First-principles data

## Zr3Nb2N5 [R-3m, No. 166]
r2SCAN results
ρ_calc: 7.643 g/cm^3
mean distance to the closest neighbouring atom: 2.249 angstrom
unit-cell edge length a: 3.194 angstrom
mean distance between the zirconium site and the 6 closest atoms: 2.279 angstrom

## Hf2Zr5N7 [C2/m, No. 12], ordering with C2/m symmetry, 48% of pairs unlike
r2SCAN results
ρ_calc: 9.077 g/cm^3
mean distance to the closest neighbouring atom: 2.259 angstrom
unit-cell edge length a: 10.73 angstrom
unit-cell parameter b: 3.225 angstrom
cell length c: 9.684 angstrom
β (conventional cell): 95.66 deg

## AgInOS [R3m, No. 160]
PBEsol results
ρ_calc: 7.010 g/cm^3
mean distance to the closest neighbouring atom: 2.416 angstrom
unit-cell edge length a: 3.515 angstrom
cell length c: 17.98 angstrom
mean distance between the indium site and the 3 closest atoms: 2.246 angstrom

## thiospinel copper cobalt sulfide, under biaxial strain of +1.6% in the (001) plane
PBE results
ρ_calc: 4.749 g/cm^3
mean distance to the closest neighbouring atom: 2.257 angstrom
smallest first-neighbour distance of sulfur: 2.252 angstrom
first-shell S bond distance (max.): 2.285 angstrom
out-of-plane strain normal to (001): -1.483 %
measured: unstrained CuCo2S4 (carrollite, Fd-3m): density 4.84 g/cm³

## Pb2TiTaO6 [P4/mmm, No. 123]
PBE results
ρ_calc: 9.327 g/cm^3
mean distance to the closest neighbouring atom: 2.157 angstrom
unit-cell edge length a: 4.033 angstrom
cell length c: 8.093 angstrom
mean distance between the titanium site and the 6 closest atoms: 2.022 angstrom

## RuRhAl [P3m1]
PBEsol results
ρ_calc: 9.447 g/cm^3
mean distance to the closest neighbouring atom: 2.588 angstrom
unit-cell edge length a: 2.736 angstrom
cell length c: 6.262 angstrom
mean distance between the ruthenium site and the 12 closest atoms: 2.687 angstrom

## ZnSb2 [Pa-3, No. 205]
LDA results
ρ_calc: 7.300 g/cm^3
mean distance to the closest neighbouring atom: 2.713 angstrom
unit-cell edge length a: 6.550 angstrom
mean distance between the zinc site and the 6 closest atoms: 2.713 angstrom

## ordered Sn0.5Ge0.5 [Fm-3m, No. 225]
PBE results
ρ_calc: 6.525 g/cm^3
mean distance to the closest neighbouring atom: 2.898 angstrom
unit-cell edge length a: 5.797 angstrom
mean distance between the germanium site and the 6 closest atoms: 2.898 angstrom

## In2BiBr [P-6m2]
rev-vdW-DF2 results
ρ_calc: 5.743 g/cm^3
mean distance to the closest neighbouring atom: 2.933 angstrom
unit-cell edge length a: 5.039 angstrom
cell length c: 13.63 angstrom
mean distance between the bismuth site and the 3 closest atoms: 3.026 angstrom

## RbMoIn2F6 [Fm-3m]
r2SCAN results
ρ_calc: 4.375 g/cm^3
mean distance to the closest neighbouring atom: 2.349 angstrom
unit-cell edge length a: 9.272 angstrom
mean distance between the rubidium site and the 6 closest atoms: 2.590 angstrom

## sodium monophosphide [P4/mmm, No. 123]
PBEsol results
ρ_calc: 2.620 g/cm^3
mean distance to the closest neighbouring atom: 2.787 angstrom
unit-cell edge length a: 2.787 angstrom
cell length c: 4.404 angstrom
mean distance between the phosphorus site and the 12 closest atoms: 2.899 angstrom

## NbVMoSi6 [P2]
PBE results
ρ_calc: 5.489 g/cm^3
mean distance to the closest neighbouring atom: 2.519 angstrom
unit-cell edge length a: 4.672 angstrom
unit-cell parameter b: 6.488 angstrom
cell length c: 4.682 angstrom
β (conventional cell): 119.5 deg